First-principles data

an O vacancy near the interface of orthorhombic HfO2(100) on amorphous SiO2, 5.7 Å into the amorphous SiO2 from interface 1, at a site bonded to 2 Si by HISS (remark: one site in one model; a metastable level in HSE06; includes a wider rearrangement of the stack; the same calculation in HSE06 missed its lab check) → transition level above valence band of orthorhombic HfO2 (+2/+1) 3.69 eV, transition level above valence band of orthorhombic HfO2 (+1/0) 2.44 eV